| Crystal | System | Method | Remark | Electron energy at the peak of the ionisation cross section [eV] |
|---|---|---|---|---|
| gaseous PhNMe2 | name: N,N-dimethylaniline | binary-encounter-Bethe (BEB) theory on Hartree-Fock orbitals with an ωB97M-V threshold | not checked against measurements | 74 |
| gaseous CHF2CHF2 | name: 1,1,2,2-tetrafluoroethane | binary-encounter-Bethe (BEB) theory on Hartree-Fock orbitals with an ωB97M-V threshold | not checked against measurements; its ionization threshold is unsure | 118 |
| gaseous GeHF3 | name: trifluorogermane | binary-encounter-Bethe (BEB) theory on Hartree-Fock orbitals with an ωB97M-V threshold | not checked against measurements | 112 |
| gaseous dmp | name: 3-dimethylaminopropyl radical | binary-encounter-Bethe (BEB) theory on Hartree-Fock orbitals with an ωB97M-V threshold | not checked against measurements | 76 |